Calculated properties

- HfSn2GeO8 [Imm2]: PBEsol harmonic mean of the directional hole effective masses 1.558 m0, Hill shear modulus 95.03 GPa, E_Hill 246.9 GPa, Poisson's ratio (Hill) 0.299, longitudinal sound velocity vl (polycrystalline) 6.706 km s⁻¹
- Ge₂PbSeTe₂ [P3m1]: optB86b-vdW (remark: doubtful: it includes the strain energy of another functional's geometry) enthalpy of formation -0.2 eV/atom
- rock-salt CaO [Fm3̄m], (111) in-plane biaxial strain of -1%: DD-RSH-CAM calculated bandgap 7.0 eV; vs measured: unstrained CaO (Fm-3m): band gap 6.9 eV (direct, from optical data)
- AlCo [P4/mmm]: r2SCAN (remark: doubtful) intraband plasma energy for polarisation parallel to the c axis 3.892 eV